Calculated properties

Compound & Symmetry & System & Functional & Remark & Result \\
\hline
As1 In5 N1 P3 & Imm2, orthorhombic & under uniaxial strain of -2% in the [100] direction & HSE06 hybrid DFT & - & calculated energy gap 0.41 eV \\
Al8 Ca1 Cd1 O14 & C2, monoclinic & - & r²SCAN+D4 & - & electron effective mass m* 0.45 m0 \\
InGa2AlAs4 & Amm2 & - & r²SCAN-L & - & atomic volume 24.3 Å3/atom \\
Al1 Au1 Nb1 & I4mm, tetragonal & - & HSE06 hybrid DFT & doubtful: it includes the strain energy of another functional's geometry & enthalpy of formation -0.34 eV per atom \\
Al1 Ge1 La1 Zn2 & Imm2, orthorhombic & - & r2SCAN meta-GGA & - & electron-phonon interaction constant lambda 0.331; mean free path of electrons at 300 K 7.952 nm \\
K2Li2ThO4 & C2/m & -2.25% biaxial strain in the (001) plane & PET-MAD-S 1.6 (machine-learned potential) & - & atomic volume 15.4 Å3/atom \\
Ag3 La2 Pt4 Zn1 & C222, orthorhombic & biaxially strained by -1% in the (100) plane & r2SCAN meta-GGA & - & electronic DOS in a window of about ±0.2 eV centered on the Fermi energy 0.342 states/eV per atom; strain energy 2.229 meV per atom; mean biaxial stress (tension positive) -1.730 GPa \\
Al2 Fe3 Mn1 & Cmmm, orthorhombic & - & rMS-RPBEl & - & magnetic moment 0.26 μ_B/atom \\